## InNi4Sr2Sb3 (P-4m2)
r²SCAN results
N(EF) including spin-orbit coupling: 0.58 per eV per atom

## NbCaGe (P4/nmm)
r²SCAN results
remark: metallic, and in good metals electrons carry most of the heat
K/μ: 1.70
compressional wave velocity: 4.69 km s⁻¹
transverse speed of sound: 2.69 km s⁻¹
average sound velocity: 2.99 km s⁻¹
θD: 317 K
κph,min: 0.71 W/(m·K)

## Zr4C3As (P63/mmc)
r²SCAN results
bulk modulus B0: 196 GPa

## Sn3Ni4MgY2 (P-4m2)
r²SCAN results
real part of the dielectric constant at a wavelength of 633 nm: -4.9
imaginary part of the dielectric constant at a wavelength of 633 nm: 11

## Ga5Re (Cmce)
r²SCAN results
formation energy: -0.12 eV per atom

## PHF2 (P212121)
r2SCAN+rVV10 results
mean P Bader volume: 12.3 Å3
mean H Bader volume: 8.3 Å3
mean F Bader volume: 14.4 Å3

## Na2CeS3 (C2/m)
r2SCAN shifted to the HSE06 gap results
calculated onset energy in excess of the band gap Eg: 0.10 eV
energy at which direct absorption first reaches 10 per micrometre: 2.67 eV
direct optical absorption coefficient α at λ = 589 nm: 0.00 per μm
limiting efficiency of a 0.5-micrometre-thick solar cell based on the direct absorption spectrum: 10.9 %

## V2NbBaO8 (P-3m1)
r2SCAN+U results
imaginary part of the dielectric constant due to interband transitions at 0.5 eV: 5.6
imaginary part of the dielectric constant due to interband transitions at 0.75 eV: 6.4
imaginary part of the dielectric constant due to interband transitions at 1 eV: 4.1
imaginary part of the dielectric constant due to interband transitions at 1.25 eV: 1.3
imaginary part of the dielectric constant due to interband transitions at 1.5 eV: 0.42
imaginary part of the dielectric constant due to interband transitions at 2 eV: 0.13